DFT results

At the r2SCAN level, Gd-doped wurtzite AlN with Gd on 16.7% of cation sites ((0001) film, -3% biaxial strain, one Al40Gd8N48 SQS, single-domain) (remark: not checked against measurements) shows a piezoelectric constant e33 of 0.95 C/m², a piezoelectric constant e31 of -0.75 C/m², a piezoelectric constant e15 of -0.64 C/m² and a piezoelectric constant e31,f of a clamped film of -1.08 C/m².
At the r2SCAN+rVV10 level, Y/Ta co-substituted Pca2₁ HfO2 (Y on 6.25% of cation sites, Ta on 6.25% of cation sites) (ε_biax = 0%, (001) film, one Hf28Y2Ta2O64 SQS, monodomain, axes: 1 long, 3 along P (P = 0 in fluorite)) (remark: not checked against measurements) shows a piezoelectric constant e33 of -1.43 C/m², a piezoelectric constant e31 of -1.63 C/m², a piezoelectric constant e32 of -1.45 C/m², a piezoelectric constant e15 of -0.22 C/m² and a piezoelectric constant e24 of 0.67 C/m².
At the LDA level, wurtzite Al0.75Sc0.25N with 4.17% Zn and 4.17% Hf on the cation sublattice (zero external stress, random alloy modelled by one Al32Sc12Hf2Zn2N48 SQS, no domain walls) (remark: not checked against measurements) shows a piezoelectric constant e33 of 2.63 C/m², a piezoelectric constant e31 of -0.78 C/m², a piezoelectric constant e15 of -0.30 C/m² and a piezoelectric constant e31,f of a clamped film of -2.51 C/m².
According to r2SCAN+rVV10, La-doped wurtzite GaN with La on 8.33% of cation sites ((0001) film, -2% biaxial strain, one Ga44La4N48 SQS, single-domain) (remark: not checked against measurements) has a piezoelectric constant e33 of 0.66 C/m², a piezoelectric constant e31 of -0.65 C/m², a piezoelectric constant e15 of -0.51 C/m² and a piezoelectric constant e31,f of a clamped film of -0.86 C/m².
According to PBEsol, wurtzite AlN with 8.33% Mg and 8.33% Si on the cation sublattice ((0001) film, +1% biaxial strain, one Al40Mg4Si4N48 SQS, single-domain) (remark: not checked against measurements) has a piezoelectric constant e33 of 1.78 C/m², a piezoelectric constant e31 of -0.57 C/m², a piezoelectric constant e15 of -0.28 C/m² and a piezoelectric constant e31,f of a clamped film of -1.18 C/m².
At the HSE06 level, ZrO2:Sn (Pca2₁, Sn on 6.25% of cation sites) (cell and ions relaxed to zero stress, single Zr30Sn2O64 SQS cell, single-domain state, 1 along the long axis, 3 along P measured from the fluorite phase) (remark: not checked against measurements) shows a piezoelectric constant e33 of -1.89 C/m², a piezoelectric constant e31 of -2.93 C/m², a piezoelectric constant e32 of -2.13 C/m², a piezoelectric constant e15 of -0.45 C/m² and a piezoelectric constant e24 of 0.55 C/m².
According to r2SCAN, polar orthorhombic (Pca21) HfO2 with Mg on 3.12% of the cation sites and compensating vacancies on 1.56% of the O sites (ε_biax = 0%, (111) film, one Hf31MgO63 SQS, monodomain, axes: 1 long, 3 along P (P = 0 in fluorite)) (remark: not checked against measurements) has a piezoelectric constant e33 of -1.17 C/m², a piezoelectric constant e31 of -1.75 C/m², a piezoelectric constant e32 of -1.42 C/m², a piezoelectric constant e15 of -0.30 C/m² and a piezoelectric constant e24 of 0.59 C/m².
According to PBEsol, wurtzite ZnO with Be on 8.33% of the cation sites ((0001) film at +2% biaxial strain, one quasi-random Zn44Be4O48 cell, single domain) (remark: not checked against measurements) has a piezoelectric constant e33 of 1.50 C/m², a piezoelectric constant e31 of -0.45 C/m², a piezoelectric constant e15 of -0.40 C/m² and a piezoelectric constant e31,f of a clamped film of -1.25 C/m².
According to PBEsol, Ga-doped wurtzite Al0.67Sc0.33N with Ga on 16.7% of cation sites ((0001) film, -1% biaxial strain, one Al24Sc16Ga8N48 SQS, single-domain) (remark: not checked against measurements) has a piezoelectric constant e33 of 2.03 C/m², a piezoelectric constant e31 of -0.74 C/m², a piezoelectric constant e15 of -0.33 C/m² and a piezoelectric constant e31,f of a clamped film of -1.93 C/m².
According to r2SCAN+rVV10, Hf0.5Zr0.5O2:Ge (Pca2₁, Ge on 6.25% of cation sites) (ε_biax = -1%, (111) film, one Hf15Zr15Ge2O64 SQS, monodomain, axes: 1 long, 3 along P (P = 0 in fluorite)) (remark: not checked against measurements) has a piezoelectric constant e33 of -2.02 C/m², a piezoelectric constant e31 of -2.32 C/m², a piezoelectric constant e32 of -2.02 C/m², a piezoelectric constant e15 of -0.41 C/m² and a piezoelectric constant e24 of 0.88 C/m².
According to r2SCAN, B-doped wurtzite GaN with B on 16.7% of cation sites ((0001) film, -1% biaxial strain, one Ga40B8N48 SQS, single-domain) (remark: not checked against measurements; functionals disagree widely) has a piezoelectric constant e33 of -0.05 C/m².
According to r2SCAN, polar orthorhombic (Pca21) HfO2 with Y on 6.25% of the cation sites and compensating vacancies on 1.56% of the O sites (ε_biax = 0%, (001) film, one Hf30Y2O63 SQS, monodomain, axes: 1 long, 3 along P (P = 0 in fluorite)) (remark: not checked against measurements) has a piezoelectric constant e33 of -1.21 C/m², a piezoelectric constant e31 of -1.60 C/m², a piezoelectric constant e32 of -1.38 C/m², a piezoelectric constant e15 of -0.26 C/m² and a piezoelectric constant e24 of 0.59 C/m².
At the LDA level, polar orthorhombic (Pca21) ZrO2 with Al on 6.25% of the cation sites and compensating vacancies on 1.56% of the O sites, with the dopants filling adjacent cation planes in turn, normal to the polar phase's b axis (stress-free, Zr30Al2O63 cell, single domain, axis 1 the long one and 3 along the polarization as counted from fluorite) (remark: not checked against measurements) shows a piezoelectric constant e33 of -2.02 C/m², a piezoelectric constant e31 of -1.14 C/m², a piezoelectric constant e32 of -1.85 C/m², a piezoelectric constant e15 of -0.12 C/m² and a piezoelectric constant e24 of 0.97 C/m².
According to r2SCAN+rVV10, Hf0.5Zr0.5O2:Ce (Pca2₁, Ce on 6.25% of cation sites) (ε_biax = -1%, (111) film, one Hf15Zr15Ce2O64 SQS, monodomain, axes: 1 long, 3 along P (P = 0 in fluorite)) (remark: not checked against measurements) has a piezoelectric constant e33 of -1.72 C/m², a piezoelectric constant e31 of -1.36 C/m², a piezoelectric constant e32 of -1.66 C/m², a piezoelectric constant e15 of -0.15 C/m² and a piezoelectric constant e24 of 0.71 C/m².
At the r2SCAN+rVV10 level, wurtzite AlN with Y on 8.33% of the cation sites ((0001) film at +2% biaxial strain, one quasi-random Al44Y4N48 cell, single domain) (remark: not checked against measurements) shows a piezoelectric constant e33 of 2.10 C/m², a piezoelectric constant e31 of -0.54 C/m², a piezoelectric constant e15 of -0.20 C/m² and a piezoelectric constant e31,f of a clamped film of -1.36 C/m².
According to HSE06, Lu-doped wurtzite GaN with Lu on 4.17% of cation sites (zero external stress, random alloy modelled by one Ga46Lu2N48 SQS, no domain walls) (remark: not checked against measurements) has a piezoelectric constant e33 of 0.86 C/m², a piezoelectric constant e31 of -0.43 C/m², a piezoelectric constant e15 of -0.30 C/m² and a piezoelectric constant e31,f of a clamped film of -0.67 C/m².